First-principles data

CH₄ adsorbed on (110)-oriented, Al/Ir-terminated IrAl after prior adsorption of 7.8 CH₃ per nm², lateral cell area: 1.02 nm² by rev-vdW-DF2 -> d(C–H) in the adsorbate 1.10 Å
SiH₃CH₃ on Si-terminated tetragonal WSi₂(112) at an initial Si adatom coverage of 14.5 × 10¹⁴ cm⁻², lateral cell area: 1.24 nm² by rev-vdW-DF2 (remark: the surface itself rearranges; the layer rearranges into a lower form than its reference; an adsorbed state may be short-lived; the search may have missed a lower arrangement of the layer) -> d(C–H) in the adsorbate 1.10 Å, d(C–Si) in the adsorbate 1.88 Å, longest intra-adsorbate Si-H bond length 1.50 Å
CH₄ adsorbed on (110)-oriented, Al/Rh-terminated RhAl after prior adsorption of 7.9 CH₃ per nm², lateral cell area: 1.01 nm² by rev-vdW-DF2 -> d(C–H) in the adsorbate 1.10 Å